m-HfO2, scandium replacing hafnium, total magnetic moment 2 μB for q = +1 and 1 μB for q = 0 by HSE (remark: the same atoms are lower as another defect; the host also self-traps holes; from an extrapolated curve; such barriers missed their lab check, and real ones can be far lower) -> classical capture barrier from the configuration-coordinate curves (hole capture at charge 0) 0.16 eV, Marcus capture barrier (hole capture at charge 0) 0.15 eV
4H-SiC [P63mc], interstitial Ir, net spin 0 μB at charge +3 and 1 μB at charge +2 by r²SCAN (remark: one charge is never the lowest (negative U); the carrier changes its orbital on the way; from an extrapolated curve; such barriers missed their lab check, and real ones can be far lower) -> classical capture barrier from the configuration-coordinate curves (electron capture at charge +3) 1.79 eV
wurtzite GaN [P63mc], Mn on Ga's site next to a vacancy of Ga, net spin 3 μB at charge -2 and 4 μB at charge -3 by HSE (remark: from an extrapolated curve; such barriers missed their lab check, and real ones can be far lower) -> classical capture barrier from the configuration-coordinate curves (hole capture at charge -3) 1.42 eV